We ran LDA+SOC on tetragonal In2O2Te (I4/mmm, #139) and found that its density of states within about 0.2 eV of the Fermi level is 0.226 states/eV per atom.
When tetragonal Ni5Mn2Sb (I4/mmm, #139) is calculated with GGA-PBEsol, the density of states within about 0.2 eV of the Fermi level is 0.776 states/eV per atom, the shear modulus (Hill average) is 89.56 GPa, the Young's modulus (Hill average) is 231.7 GPa, the largest spin moment on one atom is 2.933 μB, the Poisson's ratio (Hill average) is 0.294 and the longitudinal speed of sound in a polycrystal is 5.753 km/s.
When tetragonal CsRbRuCl4Br2 (I-4m2, #119) is calculated with DFT-LDA, the density of states within about 0.2 eV of the Fermi level is 0.674 states/eV per atom, the spin polarisation near the Fermi level is -98.70 % and the largest spin moment on one atom is 1.353 μB.
When WCu4 (I4/m) is calculated with rev-vdW-DF2, the density of states within about 0.2 eV of the Fermi level is 0.725 states/eV per atom.
We ran DFT-LDA on trigonal AuCuIn2Sn4 (P3m1, #156) (remark: doubtful) and found that its density of states within about 0.2 eV of the Fermi level is 0.381 states/eV per atom.
When monoclinic HfZrTaS6 (Cm, #8) is calculated with r²SCAN, the density of states within about 0.2 eV of the Fermi level is 0.316 states/eV per atom.
We ran HSEsol+SOC on KrF2 (Fm-3m) (at 4 GPa) (remark: doubtful: a missing or small moment may come from starting with too little spin, or none) and found that its density of states within about 0.2 eV of the Fermi level is 1.457 states/eV per atom and its mean Fermi velocity is 0.917 10⁵ m/s.
We ran revTPSS on Mg6Ag2Ga (P-3m1) and found that its density of states within about 0.2 eV of the Fermi level is 0.294 states/eV per atom.